Calculated properties

LiInTe₂ (lithium indium telluride) in No. 156 by PET-MAD-S 1.6 (machine-learned potential) -> C44 5.15 GPa, VRH Poisson's ratio 0.332, longitudinal acoustic velocity (polycrystalline average) 2.736 km/s, polycrystalline shear wave velocity 1.374 km/s, θD from elastic constants 143.2 K